- tin telluride (Sn₃Te₄) (space group C2/m, no. 12): r2SCAN (remark: doubtful) calculated energy gap 0.00 eV
- BaInVF6 (space group P3m1), spins up-up-down: PBEsol net spin moment 0.07 Bohr magnetons per atom
- MoSnS₂Se₂ (space group C2/m, no. 12): r2SCAN+rVV10 compression modulus 39 GPa
- ordered Al₀.₅Ga₀.₅Te (space group Cm, no. 8), (001) biaxial strain, ε = +3%: DD-r2SCANH calculated E_g (direct) 1.484 eV